First-principles data

## amorphous In-Ga-Zn oxide (In:Ga:Zn = 2:2:1), O atom (bonded to 2 In and 2 Ga; 3.47 Å from the defect) at interstitial H (charge -1; as H on metal; nearest metals In at 1.8 Å, In at 2.1 Å, Ga at 3.3 Å, Zn at 3.4 Å and In at 3.6 Å)
DFT (r2SCAN) results
remark: not checked against measurements; a learned potential made the glass; usually not the lowest form at this charge; without the cell's charged background, about 0.2 eV higher per unit of positive charge; with the core hole its sign may differ
initial-state ΔBE(O 1s) vs. the O mean in the defect-free film: 0.34 eV
O 1s BE shift (initial state only, same atom, defective minus pristine): -0.23 eV